Cs2GeCl5I (I4mm, No. 107), +0.75% biaxial strain in the (110) plane by r²SCAN → lowest zone-center optical phonon frequency (negative if imaginary) 35.74 cm⁻¹, average high-frequency dielectric constant 3.015, n_∞ (orientational average) 1.736
Co2AlGe2 (cobalt aluminum germanide) (P-3m1, No. 164) by vdW-DF2 → bulk elastic modulus 102 GPa